{"formula": "2H-copper indium oxide", "sg": "P6₃/mmc", "case": "V_Cu[0], supercell size: 32 atoms", "xc": "PBEsol", "mean outward displacement of first-shell atoms from the defect site [Å]": 0.080, "maximum host-atom displacement Δr_max [Å]": 0.162}
{"formula": "Ti2AlN", "sg": "P63/mmc", "case": "neutral Al-on-Ti antisite, 32-atom cell", "xc": "r2SCAN", "mean outward displacement of first-shell atoms from the defect site [Å]": -0.040, "maximum host-atom displacement Δr_max [Å]": 0.041}